Computed values

| formula | symmetry | system | theory | result |
|---|---|---|---|---|
| triclinic copper tin fluoride CuSnF6 | P-1 | -1.5% strain applied along the [010] axis | HSE06 | lattice constant a 5.225 Å; lattice constant b 5.291 Å; lattice constant c 5.447 Å; density 4.328 g/cm³; mean distance to the nearest neighbour 1.935 Å; shortest distance from Cu to its first shell of neighbours 1.934 Å |
| TiCoAgCu | P4mm | at 6 GPa | r2SCAN | lattice constant a 3.001 Å; lattice constant c 5.893 Å; density 8.708 g/cm³; mean distance to the nearest neighbour 2.502 Å; shortest distance from Ti to its first shell of neighbours 2.402 Å; longest distance from Ti to its first shell of neighbours 3.051 Å |